Computed values

methylated amorphous SiO2 (a model of SiOCH), with 2.8 Si-CH3 and 1.4 OH per nm², carrying the product of O-H* + Mo(NtBu)2(NMe2)2 → O-Mo(NtBu)2(NMe2)* + HNMe2, reaction Mo(NtBu)2(NMe2)* + H2 → MoH(NtBu)2* + HNMe2, surface cell area 1.45 nm² by ωB97M-V//r2SCAN+rVV10 (remark: not checked against measurements; one patch of a glass that a learned potential made; the reference surface relaxed to a lower form; the slab may have a lower form) => E_a from the adsorbed state 1.41 eV, transition-state level, with the zero of energy at the separated reactants 1.33 eV, ΔE, separated reactants → adsorbed products -0.58 eV, ΔE_r for non-interacting reactants going to non-interacting products 0.55 eV, desorption energy of the gaseous by-product 1.13 eV